First-principles data

HSE06 predicts that the Ta_Hf-In_Hf complex in monoclinic hafnium dioxide (lowest-energy structure taken separately for each charge) (remark: not checked against measurements) has a transition level above valence band (0/-1) of 4.78 eV, a pressure coefficient of the transition level's height above the valence band (0/-1) of 18 meV/GPa and a pressure coefficient of the transition level's depth below the conduction band (0/-1) of -17 meV/GPa.
r2SCAN gives O_i in wurtzite zinc monoxide (net spin moment: 1 μB for charge +1, 0 μB for charge 0) (remark: one charge would lose its carrier to a band; this method missed its lab check) a transition level above valence band (+1/0) of -0.14 eV and a transition level below conduction band (+1/0) of 1.40 eV.
DD-r2SCAN gives the Y_Zr-N_O complex in hafnium zirconate (Pc) (ordered alloy, ground-state structure in each charge state) (remark: not checked against measurements) a transition level above valence band (+2/+1) of 2.00 eV, a pressure coefficient of the transition level's height above the valence band (+2/+1) of -1 meV/GPa and a pressure coefficient of the transition level's depth below the conduction band (+2/+1) of 15 meV/GPa.
HISS gives S on O's site next to Zr on Si's site in alpha-quartz SiO2 (P3221) (net spin 1 μB at charge +1 and 0 μB at charge 0) (remark: it has rearranged away from the named sites; this method missed its lab check) a transition level above valence band (+1/0) of 2.98 eV and a transition level below conduction band (+1/0) of 5.99 eV.